Calculated properties

formula & space group & system & functional & remark & result \\
\hline
Rh & Fm-3m & free-standing 1.14 nm thick (100) film, 6 atomic layers, with 6.9 O atoms/nm² adsorbed in an ordered layer on the top face, 300 K, current along [001] & r²SCAN & not checked against measurements & width-normalized ballistic conductance 21.4 G₀/nm; ballistic electrical conductance divided by cross-section area 1.45 ×10¹⁵ S/m²; (G$_{bal}$/A)/(G$_{bal}$/A)_bulk 0.610; conductivity ratio σ/σ$_{bulk}$ assuming equal, constant relaxation times 0.353; ballistic conductance relative to the clean film along the same crystal direction 0.769 \\
organosilicate glass (SiCOH) with CH3/Si = 2/3 (Si$_{27}$C$_{18}$O$_{45}$H$_{54}$ model) & - & reaction Si-O + H2 → Si-H + H-O of one molecule with one Si-O bond, a single 1.63 Å bond, picked for its low TS energy, between the attacked Si (bound to 3 O, 1 C) and the leaving O (bound to 2 Si, bond angle 134°) & r2SCAN on r2SCAN+rVV10 geometries & not checked against measurements; the glass is a bond-switching model & insertion energy of the intact molecule from the gas phase to a site beside the bond in the empty glass 0.13 eV \\
gaseous ZrH2F & - & name: fluorodihydridozirconium & ωB97X-D3(BJ) & - & ω_1 (harmonic, 6 modes in ascending order) 197 cm⁻¹; ω_2 (harmonic, 6 modes in ascending order) 398 cm⁻¹; ω_3 (harmonic, 6 modes in ascending order) 591 cm⁻¹; ω_4 (harmonic, 6 modes in ascending order) 706 cm⁻¹; ω_5 (harmonic, 6 modes in ascending order) 1640 cm⁻¹; ω_6 (harmonic, 6 modes in ascending order) 1661 cm⁻¹ \\
ZrO$_2$ with the monoclinic P21/c structure, Mg acceptors on 6.25% of the cation sublattice, O-site vacancies (3.12%) providing charge compensation & - & epitaxially strained to the (111) plane of the polar phase at +2% biaxial strain, in its own lowest-energy orientation, single Zr$_{30}$Mg$_2$O$_{62}$ SQS & r2SCAN+rVV10 & - & mean Bader charge on Mg atoms 1.77 e; mean Bader charge on Zr atoms 2.67 e; mean Bader charge on O atoms -1.35 e \\
amorphous SiO2 with 4.1 OH per nm² & - & MoO2Br2 adsorbed on a full inhibitor layer of bis(dimethylamino)dimethylsilane (bound by SiMe2(NMe2)2 + H* → SiC4H12N* + C2H7N; 2.1 per nm²), less one molecule per cell,, 1.45 nm² cell & transition-state theory on optB88-vdW//r2SCAN+rVV10 & not checked against measurements; one patch of a glass that a learned potential made; the reference layer relaxed to a lower form; the slab has a lower form; with estimated vibrations & Arrhenius activation energy E$_a$,des for desorption of the intact molecule, T = 400 °C 0.76 eV; log10(k$_{des}$/s⁻¹) for molecular desorption at 250 °C 10.5; log10(k$_{des}$/s⁻¹) for molecular desorption at 400 °C 12.2; log10(k$_{des}$/s⁻¹) for molecular desorption at 550 °C 13.2 \\
α-AlF$_3$ & R$\bar{3}$c & ruthenium interstitial & DD-RSH-CAM & a lower state may be missing; a further charge may be stable; this method missed its lab check & q$_{min}$ (lowest stable charge state) -4 e \\
SiH$_3$SiH$_2$/ScSi(010) (Sc/Si-terminated, axis convention c < a < b) & - & - & rev-vdW-DF2 & - & net atoms-in-molecules (AIM) charge of the adsorbate -0.88 e; ΔΦ (after minus before adsorption) at one adsorbate per 1.16 nm² 0.64 eV; highest harmonic vibrational frequency of the adsorbate 2076 cm⁻¹ \\
sphalerite-structure GaN:(Sr,Ti) with 8.33 at.% Sr and 8.33 at.% Ti relative to all cations & - & fully relaxed, single Ga$_{40}$Sr$_4$Ti$_4$N$_{48}$ SQS & r2SCAN+rVV10 & - & mean Bader charge on Ga atoms 1.63 e; mean Bader charge on Ti atoms 2.02 e; mean Bader charge on Sr atoms 1.44 e; mean Bader charge on N atoms -1.65 e \\
electron-impact fragmentation of CoOF gas into the cation CoO⁺ and the atomic anion F⁻ & - & - & ωB97M-V//ωB97X-D3(BJ) & not checked against measurements & minimum energy thermochemically required for the reaction at 0 K 10.28 eV \\
anatase-phase TiO$_2$ & - & (101)-oriented film under -2% biaxial strain, space group C2/m, axes of the ideal anatase cell & DFT-LDA & the same calculation in r2SCAN+rVV10 missed its lab check; r2SCAN+rVV10 missed a lab check of how strain shifts anatase's soft mode & soft-mode frequency along the a axis 214 cm⁻¹; polar soft-mode frequency ω$_{SM}$ along b 274 cm⁻¹; soft phonon frequency for polarization along c 362 cm⁻¹; fractional soft-mode contribution to ε$_{ion}$ along a 0.80; ratio of the soft-mode dielectric strength to the ionic permittivity along b 0.61; Δε$_{soft}$/ε$_{ion}$ along c 0.96 \\
reaction Ti(N(CH3)2)3Cp(g) + 1/2 [AlI3]2(g) + 7/2 H2(g) → TiAl(s) + CpH(g) + 3 HN(CH3)2(g) + 3 HI(g) & - & - & CCSD(T) with measured sublimation enthalpies and rev-vdW-DF2's formation energy of the solid & - & ΔH(298 K) of reaction 5.07 eV \\
clean Cu(111) single-crystal surface & - & ordered monolayer of the carboxylic acid C5H10O2 (R-COOH → RCOO* + ½ H2, R = butyl), areal density 5.21 nm⁻², 2-molecule supercell & rev-vdW-DF2 & this kind of calculation missed its lab check; such tilts were far too large & tail tilt ⟨θ⟩ from the surface normal 29.5 degrees \\
InGaZnO$_4$ (amorphous, quench rate = 3 K/ps) & - & O atom (bonded to 2 In and 2 Zn; 3.48 Å from the defect) at interstitial H (charge -1; as H on metal; nearest metals Zn at 1.8 Å, In at 1.9 Å, Zn at 2.5 Å, In at 3.4 Å and Zn at 3.5 Å) & HSE06 on r2SCAN geometries & such values missed their lab check; a learned potential made the glass; usually not the lowest form at this charge; includes a lasting rearrangement of the glass & ¹⁷O quadrupole coupling constant (C_Q) 1.97 MHz \\
amorphous In-Ga-Zn oxide (In:Ga:Zn = 1:4:1) & - & O vacancy (charge +1; the missing O was bonded to 1 In, 1 Ga and 1 Zn; nearest metals Ga at 1.7 Å, In at 2.0 Å, Zn at 2.5 Å, Ga at 3.2 Å and Ga at 3.5 Å) & LAK on r2SCAN geometries & not checked against measurements; a learned potential made the glass; this form is never the stable one in HSE06 & In, Ga and H hyperfine-induced ESR width (SD of the full spectrum about its centre) 188.8 mT; RMS field spread σ$_B$ of the whole In, Ga and H EPR hyperfine pattern about its center of gravity (largest single-nucleus contribution excluded) 30.5 mT; spin-density participation ratio normalised to a cell of about 170 atoms 0.049 \\
amorphous Al$_2$O$_3$ surface with F at an areal density of 7.2 atoms/nm² & - & surface Al atom (bonded to 4 O, and to F of the adsorbate; 3.0 Å below the adsorbate-free surface's top heavy atom) beside reacted HF (split into F (on Al) and H (on O)), areal coverage of 0.90 per square nanometer & HSE06 ΔSCF on r2SCAN+rVV10 geometries & its lab check passed, but had no case like this; one small patch, and a learned potential made the glass; the surface is metastable, as it has a lower form; its calibration, in a metal, may not carry over; other products may be lower & BE(Al 2p3/2) relative to E$_{vac}$ of the surface prior to adsorption (single-line experimental calibration) 81.89 eV \\
cluster of 4 Cu atoms on freestanding single-layer MoS$_2$ with one S vacancy per 16 top-layer S sites & - & before reaction with the surface & HSE06+D3(BJ)//r2SCAN+rVV10 & the same calculation in r2SCAN+rVV10 missed its lab check; the flat form isn't level & energy of the heaped or upright form less the flat-lying form -0.52 eV \\